DFT results

Task: estimate the GGA-PBEsol result for orthorhombic ZrGeO4 (space group #65).
Answer: lattice constant a 6.538 Å, lattice constant b 6.677 Å, lattice constant c 3.057 Å, density 5.670 g/cm³, mean distance to the nearest neighbour 1.942 Å and mean distance from Zr to its 6 nearest neighbours 2.076 Å